First-principles data

Q: What does PBEsol give for NaOH (sodium hydroxide) in R3m (shear strain of +2.25% between the [0001] and [11-20] directions) (remark: doubtful)?
A: The directional harmonic mean hole mass ⟨1/mh*⟩⁻¹ is 1.489 m₀.